{"formula": "amorphous In2O3", "case": "In atom (bonded to 5 O; 3.89 Å from the defect) at interstitial H (charge +1; as a hydroxyl; nearest metals In at 2.7 Å, In at 2.7 Å, In at 2.7 Å, In at 2.8 Å and In at 2.9 Å)", "xc": "HSE06 on r²SCAN geometries", "remark": "such values missed their lab check, which had only other elements; a learned potential made the glass", "nuclear quadrupole interaction constant C_Q(¹¹⁵In) [MHz]": 141}
{"formula": "amorphous InGaZnO4 (cooled at 3 K/ps)", "case": "In atom (bonded to 5 O; 3.33 Å from the defect) at an O vacancy (charge 0; the missing O was bonded to 1 In and 2 Ga; nearest metals Ga at 1.7 Å, In at 1.9 Å, Ga at 2.4 Å, In at 3.3 Å and Ga at 3.4 Å)", "xc": "r2SCAN", "remark": "such values missed their lab check, which had only other elements; a learned potential made the glass; the sign means little, as η is near 1", "nuclear quadrupole interaction constant C_Q(¹¹⁵In) [MHz]": -271, "η (EFG)": 0.94}
{"formula": "non-crystalline In–Ga–Zn oxide with [In]:[Ga]:[Zn] = 4:1:1", "case": "In atom (bonded to 5 O; to 6 O without the defect; 2.28 Å from the defect) at an O vacancy holding one H (charge +1; as H on metal; the missing O was bonded to 1 In and 2 Ga; nearest metals Ga at 1.8 Å, In at 2.3 Å, Ga at 2.7 Å, In at 3.6 Å and In at 3.6 Å)", "xc": "LAK on r²SCAN geometries", "remark": "such values missed their lab check, which had only other elements; a learned potential made the glass", "nuclear quadrupole interaction constant C_Q(¹¹⁵In) [MHz]": 351}
{"formula": "amorphous oxide of In and Zn in the atomic ratio 2:1", "case": "In atom (bonded to 4 O; 2.19 Å from the defect) at an O vacancy (charge +2; the missing O was bonded to 3 In; nearest metals In at 2.2 Å, In at 2.2 Å, In at 2.8 Å, In at 3.3 Å and In at 3.6 Å)", "xc": "r2SCAN", "remark": "such values missed their lab check, which had only other elements; a learned potential made the glass; includes a lasting rearrangement of the glass", "nuclear quadrupole interaction constant C_Q(¹¹⁵In) [MHz]": 362, "η (EFG)": 0.61}
{"formula": "amorphous In-Ga-Zn oxide (In:Ga:Zn = 2:1:1)", "case": "In atom (bonded to 6 O; 3.86 Å from the defect) at an O vacancy (charge 0; the missing O was bonded to 1 In and 2 Ga; nearest metals In at 1.5 Å, Ga at 1.7 Å, Ga at 2.8 Å, Zn at 3.2 Å and Zn at 3.3 Å)", "xc": "r2SCAN", "remark": "such values missed their lab check, which had only other elements; a learned potential made the glass", "nuclear quadrupole interaction constant C_Q(¹¹⁵In) [MHz]": 159, "η (EFG)": 0.61}
{"formula": "amorphous oxide of In and Ga in the atomic ratio 3:1", "case": "In atom (bonded to 7 O; to 6 O without the defect; 2.66 Å from the defect) at interstitial H (charge +1; as a hydroxyl; nearest metals In at 2.6 Å, In at 2.7 Å, In at 2.8 Å, Ga at 2.9 Å and In at 3.5 Å)", "xc": "HSE06 on r²SCAN geometries", "remark": "such values missed their lab check, which had only other elements; a learned potential made the glass", "nuclear quadrupole interaction constant C_Q(¹¹⁵In) [MHz]": 251}
{"formula": "non-crystalline In–Ga–Zn oxide with [In]:[Ga]:[Zn] = 1:3:2", "case": "In atom (bonded to 5 O; to 4 O without the defect; 2.66 Å from the defect) at interstitial H (charge -1; as a hydroxyl; nearest metals Zn at 2.6 Å, In at 2.6 Å, In at 2.7 Å, Ga at 3.0 Å and Ga at 3.1 Å)", "xc": "r2SCAN", "remark": "such values missed their lab check, which had only other elements; a learned potential made the glass; metals trap two of the electrons, and in HSE06 such forms are almost never as stable as charge +1", "nuclear quadrupole interaction constant C_Q(¹¹⁵In) [MHz]": -295, "η (EFG)": 0.18}
{"formula": "non-crystalline In–Ga–Zn oxide with [In]:[Ga]:[Zn] = 3:1:1", "case": "In atom (bonded to 6 O at 2.10 to 2.31 Å), defect-free, quenched sample 1", "xc": "r2SCAN", "remark": "such values missed their lab check, which had only other elements; a learned potential made the glass; the sign means little, as η is near 1", "nuclear quadrupole interaction constant C_Q(¹¹⁵In) [MHz]": -153, "η (EFG)": 0.95}